First-principles data

[r2SCAN+SOC] BaSrNF in R3m, electrons: thermopower at 600 K for a doping level of 1e+18 cm⁻³ = -648 μV/K, thermopower at 600 K for a doping level of 1e+19 cm⁻³ = -451 μV/K, thermopower at 600 K for a doping level of 1e+20 cm⁻³ = -264 μV/K, thermopower at 600 K for a doping level of 1e+21 cm⁻³ = -108 μV/K
[HSE06+SOC] gold indium telluride (AuInTe₂) in I4̄2m, no. 121, hole carriers: thermopower at 600 K for a doping level of 1e+18 cm⁻³ = 666 μV/K, thermopower at 600 K for a doping level of 1e+19 cm⁻³ = 467 μV/K, thermopower at 600 K for a doping level of 1e+20 cm⁻³ = 272 μV/K, thermopower at 600 K for a doping level of 1e+21 cm⁻³ = 104 μV/K
[HSE06+SOC] brookite (TiO₂), hole carriers: thermopower at 600 K for a doping level of 1e+18 cm⁻³ = 729 μV/K, thermopower at 600 K for a doping level of 1e+19 cm⁻³ = 532 μV/K, thermopower at 600 K for a doping level of 1e+20 cm⁻³ = 341 μV/K, thermopower at 600 K for a doping level of 1e+21 cm⁻³ = 186 μV/K
[r2SCAN+SOC] SrBiS2F in P4/nmm, holes (remark: The undoped crystal's own electrons and holes change the coefficient by 10 μV/K or more up to 10¹⁸ per cm³ at 600 K and up to 10¹⁹ at 900 K, and the second set's often at heavier doping and lower temperature too. Those values, of which some even have their sign reversed, hang on the gap, and on giving electrons and holes the same relaxation time. r2SCAN usually makes a gap too narrow. HSE06 gives these bands a gap of 0.70 eV): thermopower at 600 K for a doping level of 1e+18 cm⁻³ = 188 μV/K, thermopower at 600 K for a doping level of 1e+19 cm⁻³ = 360 μV/K, thermopower at 600 K for a doping level of 1e+20 cm⁻³ = 173 μV/K, thermopower at 600 K for a doping level of 1e+21 cm⁻³ = 50 μV/K
[HSE06+SOC] tetragonal SiS₂ in I4̄2d, no. 122, hole carriers: thermopower at 600 K for a doping level of 1e+18 cm⁻³ = 754 μV/K, thermopower at 600 K for a doping level of 1e+19 cm⁻³ = 556 μV/K, thermopower at 600 K for a doping level of 1e+20 cm⁻³ = 360 μV/K, thermopower at 600 K for a doping level of 1e+21 cm⁻³ = 183 μV/K
[HSE06+SOC] K₂MgB₄N₄H₂₀ in I4₁/a, no. 88, conduction electrons: thermopower at 600 K for a doping level of 1e+18 cm⁻³ = -590 μV/K, thermopower at 600 K for a doping level of 1e+19 cm⁻³ = -393 μV/K, thermopower at 600 K for a doping level of 1e+20 cm⁻³ = -203 μV/K, thermopower at 600 K for a doping level of 1e+21 cm⁻³ = -44 μV/K
[r2SCAN+SOC] RbMnO4 in Pnma, electrons (remark: The electrons are so heavy that they may hop rather than move in bands, which the calculation assumes): thermopower at 600 K for a doping level of 1e+18 cm⁻³ = -821 μV/K, thermopower at 600 K for a doping level of 1e+19 cm⁻³ = -622 μV/K, thermopower at 600 K for a doping level of 1e+20 cm⁻³ = -424 μV/K, thermopower at 600 K for a doping level of 1e+21 cm⁻³ = -230 μV/K
[r2SCAN+SOC] AuGeAs in C2, no. 5, hole carriers (remark: The undoped crystal's own electrons and holes change the coefficient by 10 μV/K or more up to 10¹⁹ per cm³ at 600 K and up to 10²⁰ at 900 K, and the second set's often at heavier doping and lower temperature too. Those values hang on the gap, and on giving electrons and holes the same relaxation time. r2SCAN usually makes a gap too narrow. HSE06 gives these bands a gap of 0.46 eV): thermopower at 600 K for a doping level of 1e+18 cm⁻³ = 72 μV/K, thermopower at 600 K for a doping level of 1e+19 cm⁻³ = 310 μV/K, thermopower at 600 K for a doping level of 1e+20 cm⁻³ = 184 μV/K, thermopower at 600 K for a doping level of 1e+21 cm⁻³ = 81 μV/K
[HSE06+SOC] yttrium scandium sulfide (YSc₃S₆) in P2₁/m, no. 11, conduction electrons: thermopower at 600 K for a doping level of 1e+18 cm⁻³ = -556 μV/K, thermopower at 600 K for a doping level of 1e+19 cm⁻³ = -359 μV/K, thermopower at 600 K for a doping level of 1e+20 cm⁻³ = -171 μV/K, thermopower at 600 K for a doping level of 1e+21 cm⁻³ = -35 μV/K
[HSE06+SOC] cesium cadmium bromide (CsCdBr₃) in P6₃/mmc, no. 194, hole carriers: thermopower at 600 K for a doping level of 1e+18 cm⁻³ = 690 μV/K, thermopower at 600 K for a doping level of 1e+19 cm⁻³ = 493 μV/K, thermopower at 600 K for a doping level of 1e+20 cm⁻³ = 302 μV/K, thermopower at 600 K for a doping level of 1e+21 cm⁻³ = 128 μV/K
[r2SCAN+SOC] Sr3(BO3)As in P63/mmc, holes: thermopower at 600 K for a doping level of 1e+18 cm⁻³ = 736 μV/K, thermopower at 600 K for a doping level of 1e+19 cm⁻³ = 537 μV/K, thermopower at 600 K for a doping level of 1e+20 cm⁻³ = 338 μV/K, thermopower at 600 K for a doping level of 1e+21 cm⁻³ = 136 μV/K
[HSE06+SOC] Be4TeO7 in F-43m, holes: thermopower at 600 K for a doping level of 1e+18 cm⁻³ = 813 μV/K, thermopower at 600 K for a doping level of 1e+19 cm⁻³ = 614 μV/K, thermopower at 600 K for a doping level of 1e+20 cm⁻³ = 416 μV/K, thermopower at 600 K for a doping level of 1e+21 cm⁻³ = 222 μV/K
[HSE06+SOC] SrSnGeO₅ in C2/c, no. 15, hole carriers: thermopower at 600 K for a doping level of 1e+18 cm⁻³ = 763 μV/K, thermopower at 600 K for a doping level of 1e+19 cm⁻³ = 564 μV/K, thermopower at 600 K for a doping level of 1e+20 cm⁻³ = 366 μV/K, thermopower at 600 K for a doping level of 1e+21 cm⁻³ = 165 μV/K
[r2SCAN+SOC] strontium palladium titanium oxide (Sr₄PdTi₃O₁₂) in P1̄, no. 2, hole carriers (remark: The undoped crystal's own electrons and holes change the coefficient by 10 μV/K or more up to 10¹⁹ per cm³ at 900 K, and the second set's often at heavier doping and lower temperature too. Those values hang on the gap, and on giving electrons and holes the same relaxation time. r2SCAN usually makes a gap too narrow. HSE06 gives these bands a gap of 2.25 eV): thermopower at 600 K for a doping level of 1e+18 cm⁻³ = 812 μV/K, thermopower at 600 K for a doping level of 1e+19 cm⁻³ = 614 μV/K, thermopower at 600 K for a doping level of 1e+20 cm⁻³ = 416 μV/K, thermopower at 600 K for a doping level of 1e+21 cm⁻³ = 218 μV/K
[r2SCAN+SOC] tantalum chromium boride (Ta₂CrB₂) in P4/mbm, no. 127, hole carriers (remark: The undoped crystal's own electrons and holes change the coefficient by 10 μV/K or more up to 10²¹ per cm³ at 300 K, up to 10²¹ at 600 K and up to 10²¹ at 900 K, and the second set's often at heavier doping and lower temperature too. Those values hang on the overlap, and on giving electrons and holes the same relaxation time. r2SCAN can close a real gap): thermopower at 600 K for a doping level of 1e+18 cm⁻³ = 5 μV/K, thermopower at 600 K for a doping level of 1e+19 cm⁻³ = 5 μV/K, thermopower at 600 K for a doping level of 1e+20 cm⁻³ = 7 μV/K, thermopower at 600 K for a doping level of 1e+21 cm⁻³ = 20 μV/K
[HSE06+SOC] BaSe3 in P-421m, electrons: thermopower at 600 K for a doping level of 1e+18 cm⁻³ = -576 μV/K, thermopower at 600 K for a doping level of 1e+19 cm⁻³ = -380 μV/K, thermopower at 600 K for a doping level of 1e+20 cm⁻³ = -203 μV/K, thermopower at 600 K for a doping level of 1e+21 cm⁻³ = -98 μV/K
[r2SCAN+SOC] Pb2SiO4 in P-1, electrons: thermopower at 600 K for a doping level of 1e+18 cm⁻³ = -657 μV/K, thermopower at 600 K for a doping level of 1e+19 cm⁻³ = -460 μV/K, thermopower at 600 K for a doping level of 1e+20 cm⁻³ = -270 μV/K, thermopower at 600 K for a doping level of 1e+21 cm⁻³ = -102 μV/K
[r2SCAN+SOC] Sr₂TeS in R3̄m, no. 166, conduction electrons: thermopower at 600 K for a doping level of 1e+18 cm⁻³ = -582 μV/K, thermopower at 600 K for a doping level of 1e+19 cm⁻³ = -384 μV/K, thermopower at 600 K for a doping level of 1e+20 cm⁻³ = -195 μV/K, thermopower at 600 K for a doping level of 1e+21 cm⁻³ = -60 μV/K
[HSE06+SOC] YScO3 in Pnma, electrons: thermopower at 600 K for a doping level of 1e+18 cm⁻³ = -830 μV/K, thermopower at 600 K for a doping level of 1e+19 cm⁻³ = -632 μV/K, thermopower at 600 K for a doping level of 1e+20 cm⁻³ = -434 μV/K, thermopower at 600 K for a doping level of 1e+21 cm⁻³ = -239 μV/K
[HSE06+SOC] CaYCuSe₂S in Cmcm, no. 63, hole carriers: thermopower at 600 K for a doping level of 1e+18 cm⁻³ = 571 μV/K, thermopower at 600 K for a doping level of 1e+19 cm⁻³ = 376 μV/K, thermopower at 600 K for a doping level of 1e+20 cm⁻³ = 202 μV/K, thermopower at 600 K for a doping level of 1e+21 cm⁻³ = 90 μV/K
[r2SCAN+SOC] Al6Ge5 in R-3c, electrons (remark: The undoped crystal's own electrons and holes change the coefficient by 10 μV/K or more up to 10¹⁸ per cm³ at 600 K and up to 10¹⁹ at 900 K, and the second set's often at heavier doping and lower temperature too. Those values hang on the gap, and on giving electrons and holes the same relaxation time. r2SCAN usually makes a gap too narrow. HSE06 gives these bands a gap of 0.78 eV): thermopower at 600 K for a doping level of 1e+18 cm⁻³ = -618 μV/K, thermopower at 600 K for a doping level of 1e+19 cm⁻³ = -456 μV/K, thermopower at 600 K for a doping level of 1e+20 cm⁻³ = -265 μV/K, thermopower at 600 K for a doping level of 1e+21 cm⁻³ = -102 μV/K
[r2SCAN+SOC] cesium vanadium oxide (CsV₃O₈) in P2₁/m, no. 11, conduction electrons: thermopower at 600 K for a doping level of 1e+18 cm⁻³ = -704 μV/K, thermopower at 600 K for a doping level of 1e+19 cm⁻³ = -506 μV/K, thermopower at 600 K for a doping level of 1e+20 cm⁻³ = -307 μV/K, thermopower at 600 K for a doping level of 1e+21 cm⁻³ = -113 μV/K
[r2SCAN+SOC] BaTaO2N in P4/mmm, holes (remark: The undoped crystal's own electrons and holes change the coefficient by 10 μV/K or more up to 10¹⁹ per cm³ at 900 K, and the second set's often at heavier doping and lower temperature too. Those values hang on the gap, and on giving electrons and holes the same relaxation time. r2SCAN usually makes a gap too narrow. HSE06 gives these bands a gap of 1.43 eV): thermopower at 600 K for a doping level of 1e+18 cm⁻³ = 570 μV/K, thermopower at 600 K for a doping level of 1e+19 cm⁻³ = 384 μV/K, thermopower at 600 K for a doping level of 1e+20 cm⁻³ = 224 μV/K, thermopower at 600 K for a doping level of 1e+21 cm⁻³ = 134 μV/K
[HSE06+SOC] MgHg2Cd2Se5 in I-4m2, electrons: thermopower at 600 K for a doping level of 1e+18 cm⁻³ = -293 μV/K, thermopower at 600 K for a doping level of 1e+19 cm⁻³ = -125 μV/K